DFT results

hybrid DFT (HSE06) predicts that Ba2TaS2Se2 (I4/mmm) has an average DOS within approximately ±0.4 eV of the Fermi level of 0.337 states/eV per atom.
DFT (LDA) gives a neutral boron-on-nitrogen antisite defect in Ti2BN (Cmcm) (supercell size: 32 atoms) an average DOS within approximately ±0.4 eV of the Fermi level of 0.351 states/eV per atom.
DFT (r2SCAN) gives Co7Ni (Fm-3m) an average DOS within approximately ±0.4 eV of the Fermi level of 0.867 states/eV per atom, a spin polarization near E_F of -70.36 % and a maximum atom-resolved spin moment of 1.948 μ_B.
DFT (PBEsol) gives a cobalt-for-vanadium substitution in VIn2AlO6 (R3) (site fraction 1/4) an average DOS within approximately ±0.4 eV of the Fermi level of 0.349 states/eV per atom, a spin polarization near E_F of 58.36 %, a cell spin magnetic moment of 7.984 μ_B and a maximum atom-resolved spin moment of 2.493 μ_B.
hybrid DFT (HSE06) predicts that Ge3SiC2 (P1) has an average DOS within approximately ±0.4 eV of the Fermi level of 0.037 states/eV per atom.
AM05 predicts that PdNiGe (P4/nmm) has an average DOS within approximately ±0.4 eV of the Fermi level of 0.229 states/eV per atom.
r²SCAN+D3(BJ) gives Sc8C3NS3 (R-3m) (remark: doubtful: the average over energy may be far from the value at the Fermi level itself, and can even change the other way) an average DOS within approximately ±0.4 eV of the Fermi level of 0.286 states/eV per atom.
r²SCAN+rVV10 predicts that β-Ti3Au (Pm-3n) has an average DOS within approximately ±0.4 eV of the Fermi level of 0.984 states/eV per atom.